[r²SCAN] TiNbSi4 (F222), +0.8% uniaxial strain along [100]: mean density of states in a window of roughly ±0.2 eV centred on EF = 0.237 states/eV per atom
[Stillinger-Weber (force field)] ordered ZnSe0.5Te0.5 (R3m, rhombohedral): ΔE (vs. P-4m2 phase) = 7.89 meV atom⁻¹